DFT results

Task: estimate the r2SCAN+rVV10 result for Tl6SeI5 (P1) (middle impurity pair).
Answer: closest separation of the Se atom pair 4.311 angstrom